r²SCAN run on IrSi (No. 62), diffusion of interstitial lithium, axes b < a < c finished: QTAIM charge of Li in the ground-state configuration = 0.80 e, magnetic moment of Li in the lowest-energy state = 0 μB, relaxation volume in the lowest-energy state = 7.2 Å^3, shortest Li-Si distance in the lowest-energy state = 2.18 Å, shortest Li-Ir distance in the lowest-energy state = 2.42 Å